Formula & System & Method & Remark & net growth per cycle of molybdenum at a deposition temperature of 100 °C [atoms/nm²] & net growth per cycle of molybdenum at a deposition temperature of 200 °C [atoms/nm²] & net growth per cycle of molybdenum at a deposition temperature of 300 °C [atoms/nm²] & net growth per cycle of molybdenum at a deposition temperature of 400 °C [atoms/nm²] \\
\hline
thermal ALD of Mo on Mo(110) from Mo(PhEt)2, then O2, then NH3 & doses: 10 Pa for 2 s then 100 Pa for 10 s then 100 Pa for 10 s, with 5 s purges, PhEt: ethylbenzene & a mean-field microkinetic model on RPBE//rev-vdW-DF2 (worse than guessing on published processes) & this model missed its lab check; the model has no sink for the precursor's carbon, so any that stays limits growth; saturation is unsure, as dense layers rebuild the surface; no growth of Mo, with solid Mo4O11 favoured; that may be false, as this functional puts deposition too far uphill & 0.00 & 0.00 & 0.00 & 0.00 \\